Computed values

RPBE on r²SCAN+rVV10 geometries gives a shorted capacitor of polar (Pca21) Hf0.5Zr0.5O2 (001) between O-ended IrO2(100) electrodes (8 cation planes thick, ordered alloy, rutile IrO2 strained to fit the film, abrupt single-domain model, polarization counted from cubic fluorite, with 1 O removed for each outermost cation at its top interface, polarized toward the top interface) (remark: not checked against measurements; some inner layers became tetragonal or distorted; an electrode reconstructed; the reference film became distorted at an interface) a shift of the top interface's electron barrier from the stoichiometric interface's of -0.07 eV. rev-vdW-DF2 predicts that the band of the O-H stretch of hydrogen-bonded OH bonded to two Hf (the higher in wavenumber of 2 such; one mode per cell) at the reacting site after the step O-H* + Si(nPr)Cl3 → O-Si(nPr)Cl2* + HCl on hydroxylated monoclinic HfO$_{2}$($\bar{1}$11) slab carrying 2.3 bridging and 2.3 terminal OH groups per square nanometer (1.3 nm² surface cell) (remark: not checked against measurements; the product may have lower forms) has an infrared intensity (per cell, field normal to the surface) of 45 km/mol. r²SCAN+rVV10 gives the reaction N-H* + SiH2Me2 → N-SiHMe2* + H2 (first ligand exchange) on β-Si3N4(0001) with 6.0 NH2 and 6.0 NH per nm² (1.50 nm² cell) (remark: not checked against measurements) an adsorption energy before reaction (negative if bound) of -0.35 eV, a reaction energy (from the separated reactants to the separated products) of -0.69 eV, a reaction energy (from the separated reactants to the separated products, at the best site found) of -0.76 eV, a reaction energy (from the separated reactants to the adsorbed products, before desorption) of -0.75 eV and a desorption energy of the gaseous product of 0.06 eV. RPBE//rev-vdW-DF2 predicts that Al(CH$_{3}$)$_{3}$_ad → Al(CH$_{3}$)$_{2}$_ad + CH$_{3}$_ad on Ta-precovered Al$_{3}$Ta(110) (Al-term., 17.9 Ta_ad/nm²) (supercell area of 1.4 nm²) (remark: an adsorbed state may be short-lived; it may split as it lands; no saddle, as the path falls straight to the products) has an energy of the proposed path's top above the adsorbed reactant of 0.29 eV.